First-principles data

Crystal & Space group & Theory & Result \\
\hline
Y$_4$PdZn$_2$Al & R$\bar{3}$m, no. 166 & r2SCAN & volume 22.5 Å³/atom \\
NiPt$_3$ & Pmmm, no. 47 & r2SCAN & mean Bader basin volume (Ni) 10.1 Å³; mean Bader basin volume (Pt) 15.7 Å³ \\
CuAgBa$_{2}$Te$_{2}$F$_{2}$ & P$\bar{4}$m2 & r2SCAN & distance to the next valence band 0.00 eV \\
Rb2TlCdBr6 & P21/c & r²SCAN+rVV10 & resistivity times mean free path along worst axis 83.0 ×10⁻¹⁶ Ω m² \\
Rb$_4$Be$_3$O$_5$ & C2/c, no. 15 & r2SCAN & r2SCAN gap without the coupling 3.71 eV \\
C$_{22}$H$_{36}$F$_8$I$_2$N$_2$O$_2$ & P$\bar{1}$, no. 2 & r²SCAN+rVV10 & electrons per atom (filled shells, N 2p) 2.8; band centre from the valence band top (filled shells, N 2p) -6.06 eV; electrons per atom (filled shells, I 5p) 4.8; band centre from the valence band top (filled shells, I 5p) -2.43 eV; electrons per atom (filled shells, F 2p) 4.9; band centre from the valence band top (filled shells, F 2p) -7.43 eV \\
C$_2$H$_4$Ba$_2$F$_2$O$_6$S$_2$ & P2$_1$/c, no. 14 & r²SCAN+rVV10 & elastic constant (C46) -1.2 GPa \\
La$_2$MgRh$_3$Sn$_4$ & P$\bar{4}$m2, no. 115 & r2SCAN & mean Bader charge (La) 1.56 e; mean Bader charge (Mg) 1.51 e; mean Bader charge (Rh) -1.16 e; mean Bader charge (Sn) -0.29 e \\
Ta$_4$GeP & P4/mcc, no. 124 & r2SCAN & field gradient Vzz (Ta) -15.7 ×10²¹ V/m²; field gradient's asymmetry (Ta) 0.49; quadrupole coupling size (Ta) 1200 MHz; highest NQR line (Ta) 251 MHz; field gradient Vzz (Ge) 11.9 ×10²¹ V/m²; field gradient's asymmetry (Ge) 0.00 \\
Hf$_2$V$_4$Si$_3$C$_3$ & C2/c, no. 15 & r2SCAN & resistivity times mean free path along worst axis 38.2 ×10⁻¹⁶ Ω m² \\
CaYSc2S4 & P2/m & r2SCAN & electrons per atom (filled shells, Y 4d) 2.2; electrons per atom (filled shells, Sc 3d) 1.9; band centre from the Fermi level (filled shells, Sc 3d) -3.49 eV; electrons per atom (filled shells, S 3p) 4.9; band centre from the Fermi level (filled shells, S 3p) -5.38 eV \\
Zr2Ni3P3 & Pnma & r2SCAN & states at the Fermi level per eV per atom of its element (Zr 4d) 0.52; states at the Fermi level per eV per atom of its element (Ni 3d) 0.60; states at the Fermi level per eV per atom of its element (P 3p) 0.24 \\